With HSE06, we obtain for BaLu2Se4 (Pnma) a calculated least direct gap of 2.14 eV and a calculated band gap with spin-orbit coupling of 2.02 eV.
With HSE06, we obtain for AgPt2Se4 (P2/m) a calculated least direct gap of 1.11 eV and a calculated band gap with spin-orbit coupling of 0.70 eV.
With r2SCAN, we obtain for Sr2Pb2Ti3O10 (Fmm2) a calculated least direct gap of 2.78 eV.
With HSE06, we obtain for ZnTi(BO3)2 (R-3) a calculated least direct gap of 4.45 eV.
Calculations on FeZr4Ru3Te4 (I-42m) with HSE06 yield a calculated least direct gap of 1.99 eV and a calculated band gap with spin-orbit coupling of 1.80 eV.
With r2SCAN, we obtain for Rb2CuP (Pnma) a calculated least direct gap of 0.72 eV.
Calculations on Mg13Sb9 (R-3m) with r²SCAN+rVV10 yield a calculated least direct gap of 0.92 eV.
With HSE06, we obtain for In4Al2S9 (P2_1) a calculated least direct gap of 2.83 eV.
Calculations on Cr2TiO8 (C2/m) with HSE06 yield a calculated least direct gap of 2.76 eV.
Calculations on BaCuScTe3 (Cmcm) with HSE06 yield a calculated least direct gap of 1.27 eV and a calculated band gap with spin-orbit coupling of 0.61 eV.
Calculations on LiP3H2 (Cc) with HSE06 yield a calculated least direct gap of 3.04 eV.
Calculations on Gd2Zr2O7 (Fd-3m) with HSE06 yield a calculated least direct gap of 4.71 eV.
With HSE06, we obtain for La4Gd2O9 (C2/m) a calculated least direct gap of 4.94 eV, a density of 6.98 g/cm³ and an energy above competing phases of 26 meV/atom.
Calculations on half-Heusler TiIrAs (F-43m) with HSE06 yield a calculated least direct gap of 1.66 eV, a density of 10.31 g/cm³ and an energy above competing phases of -137 meV/atom.
With HSE06, we obtain for Sr2InSb2F (P4_2/mcm) a calculated least direct gap of 1.46 eV and a calculated band gap with spin-orbit coupling of 1.16 eV.
With HSE06, we obtain for Al2TiTe4 (R3m) a calculated least direct gap of 0.28 eV.
With HSE06, we obtain for Ca3PbS4 (C2/m) a calculated least direct gap of 3.02 eV and a calculated band gap with spin-orbit coupling of 2.85 eV.
With HSE06, we obtain for ZnAl3GeN5 (P2_1) a calculated least direct gap of 4.57 eV, a calculated band gap with spin-orbit coupling of 4.56 eV, a density of 4.46 g/cm³ and an energy above competing phases of 6 meV/atom.
Calculations on Ba3Ir2O9 (P6_3/mmc) with HSE06 yield a calculated least direct gap of 2.04 eV.
With HSE06, we obtain for Cs3GeTe3 (C2/c) a calculated least direct gap of 1.94 eV and a calculated band gap with spin-orbit coupling of 1.80 eV.
With HSE06+D3, we obtain for Cs6Sb2Se7 (P-1) a calculated least direct gap of 2.09 eV, a calculated band gap with spin-orbit coupling of 2.04 eV, a density of 4.49 g/cm³ and an energy above competing phases of 19 meV/atom.
With HSE06, we obtain for Ag2HgGeTe4 (I-4) a calculated least direct gap of 0.55 eV and a calculated band gap with spin-orbit coupling of 0.28 eV.
With HSE06, we obtain for Lu2O2Te (I4/mmm) a calculated least direct gap of 2.88 eV and a calculated band gap with spin-orbit coupling of 1.20 eV.
With HSE06, we obtain for Rb4LiSc2CuP4 (P-42m) a calculated least direct gap of 2.30 eV and a calculated band gap with spin-orbit coupling of 2.06 eV.